LaCu4PO [Cmcm]; GGA-PBEsol; volume: 14 Å3/atom